Calculated properties

| compound | symmetry | case | functional | remark | result |
|---|---|---|---|---|---|
| the reaction Al(iPr-amd)I2* → Al(iPr-amd)I* + I* on Al/Cu-terminated θ-CuAl2(101) | - | iPr-amd: N,N'-diisopropylacetamidinate | harmonic transition-state theory on r²SCAN+rVV10//rev-vdW-DF2 | the same calculation in rev-vdW-DF2 missed its lab check on barriers | decadic logarithm of the forward rate coefficient in s⁻¹ at 200 °C 11.6; decadic logarithm of the forward rate coefficient in s⁻¹ at 300 °C 11.8; decadic logarithm of the forward rate coefficient in s⁻¹ at 400 °C 11.9; log10(k<sub>rev</sub>/s⁻¹) at 300 °C, per site at unit coverages 5.4; log10 γ at 300 °C, γ = reaction probability per gas-surface collision 0.0 |
| monoclinic hafnium(IV) oxide | P2<sub>1</sub>/c | Lu–Zr complex (Lu<sub>Hf</sub>–Zr<sub>Hf</sub>), charge -1, atom: Lu with 7 O at 2.15 to 2.33 Å, part of the defect | r2SCAN | - | ground-state partial charge on lutetium from Bader analysis 2.20 e |
| zinc blende GaN with Sr on 12.5% of the cation sites and Sn on 12.5% of the cation sites | - | stress-free, one quasi-random Ga36Sr6Sn6N48 cell | r²SCAN+rVV10 | - | effective coordination number (ECN) of Ga 3.9; average first-shell bond length of Ga 1.963 Å; effective coordination number (ECN) of Sn 4.0; average first-shell bond length of Sn 2.065 Å; effective coordination number (ECN) of Sr 4.0; average first-shell bond length of Sr 2.388 Å |
| HfSiO4 on Si(001) | - | Si atom (bonded to 3 O at 1.62 to 1.65 Å and 1 Si at 2.39 Å; 1.2 Å from the defect's centre; 6.1 Å into the amorphous HfSiO4 from the interface) at an O vacancy (charge 0; 5.7 Å into the amorphous HfSiO4 from the interface) in a stack | HSE06 | one small model of the interface | ground-state intrinsic atomic orbital (IAO) charge on the silicon atom 1.32 e |
| ZrSi<sub>2</sub> (zirconium disilicide) | Cmcm | Sn impurity, rich limits set by the pure elements or spontaneous vacancies, ignoring other compounds | RPBE on r²SCAN geometries | not checked against measurements | equilibrium activation energy for diffusion by the interstitial mechanism, relative to its most stable site (Zr-rich limit) 5.80 eV; equilibrium activation energy for diffusion by the interstitial mechanism, relative to its most stable site (Si-rich limit) 4.97 eV |
| a-Ga-Zn-O (cation ratio Ga:Zn = 1:1) | - | Zn atom (bonded to 4 O; 3.28 Å from the defect) at interstitial H (charge -1; as a hydroxyl; nearest metals Zn at 2.2 Å, Zn at 2.4 Å, Ga at 2.5 Å, Ga at 3.0 Å and Ga at 3.0 Å) | r2SCAN | not checked against measurements; a learned potential made the glass; metals trap two of the electrons; includes a lasting rearrangement of the glass; without the cell's charged background, about 0.2 eV higher per unit of positive charge; with the core hole its sign may differ | initial-state Zn 1s core-level binding energy shift relative to the Zn average in the defect-free film 0.25 eV; initial-state contribution to the Zn 1s binding energy shift, referenced to the same atom with no defect present 0.44 eV |
| substrate-free film with 10 layers of cations cut parallel to (010) from a theta-phase Al<sub>2</sub>O<sub>3</sub> crystal (C2/m) | - | indexed on a 11.8 × 2.9 × 5.6 Å cell, with 6 H2O taken up on each face per 64 Å² cell | one-shot HSE06 on r²SCAN+rVV10 orbitals and geometries | not checked against measurements | excess energy over the bulk corundum-type α phase (space group R-3c) and isolated H<sub>2</sub>O at 0 K 3.8 meV per cation; polymorph energy difference, parent bulk minus α (corundum, R-3c) 45.1 meV per cation |
| In-Ga-Zn oxide (amorphous, 4:2:3 metal atomic ratio) | - | In atom (bonded to 6 O; 3.43 Å from the defect) at an O vacancy holding one H (charge -1; as H on metal; the missing O was bonded to 2 In and 1 Ga; nearest metals In at 1.8 Å, In at 1.8 Å, Ga at 2.1 Å, In at 3.1 Å and Ga at 3.2 Å) | HSE06 on r²SCAN geometries | such values missed their lab check, which had only other elements; a learned potential made the glass; it may ionize in a larger cell; metals trap two of the electrons, and in HSE06 such forms are almost never as stable as charge +1 | indium-115 quadrupolar coupling C_Q 146 MHz |